DFT results

At the HSE06 on r2SCAN geometries level, an O atom (bonded to 2 In and 1 Zn; to 3 In and 1 Zn without the defect; 2.35 Å from the defect) at an O vacancy (charge +2; the missing O was bonded to 2 In and 2 Zn; nearest metals In at 2.0 Å, Zn at 2.2 Å, Zn at 2.3 Å, Ga at 3.4 Å and Ga at 3.8 Å) in amorphous InGaZnO4 with a low mass density of 5.24 g cm⁻³ (remark: such values missed their lab check; a learned potential made the glass; includes a lasting rearrangement of the glass) shows a quadrupole coupling C_Q of ¹⁷O of 3.75 MHz.